| compound | symmetry | functional | remark | formation energy per atom [eV/atom] | lab value |
|---|---|---|---|---|---|
| Pt6Cu2Zn | Fmmm | DFT (LDA) | - | -0.20 | - |
| VPt3Zn2 | P4/mmm | OFR2 | doubtful: it includes the strain energy of another functional's geometry | -0.57 | - |
| Hf6Bi2As | P-62m | MS-B86bl | doubtful: it includes the strain energy of another functional's geometry | -0.39 | - |
| TaTi2Si3C6 | P3m1 | r²SCAN+rVV10 | doubtful: it includes the strain energy of another functional's geometry | -0.14 | - |
| Mn2FeIr2CoAl2 | P-4m2 | AM05 | doubtful: it includes the strain energy of another functional's geometry | -0.39 | - |
| CrCuPd6 | P4/mmm | MACE-MPA-0 (machine-learned potential) | not the ground state | -0.08 | - |
| Rb2LiMnH6 | P-3m1 | PET-OMat-S (machine-learned potential) | - | -0.22 | - |
| Zr5Au3 | P4/mmm | DFT-PBEsol | - | -0.46 | - |
| Sc2InTe | P6_3/mmc | DFT (LDA) | - | -0.77 | - |
| Hf5Fe4Al | P4/mmm | DFT-PBEsol | - | -0.35 | - |
| PuPt5 | R3m | DFT-PBEsol | - | -0.49 | PuPt5 (phase not stated): formation enthalpy = -265 kJ/mol, or -0.457 eV/atom (298 K, Knudsen effusion mass spectrometry) |
| CoLi7 | Fm-3m | DFT-PBEsol | not the ground state | 0.22 | - |
| GeSi12C | R3m | DFT-PBEsol | - | 0.15 | - |
| Ni6In2SnSb | P-6m2 | r²SCAN-L | doubtful: it includes the strain energy of another functional's geometry | -0.10 | - |
| CaZn2O3 | Pmmn | PBEsol+D3 | doubtful: it includes the strain energy of another functional's geometry | -1.95 | - |
| Na4Co3IrTe8 | R-3m | DFT-PBEsol | - | -0.26 | - |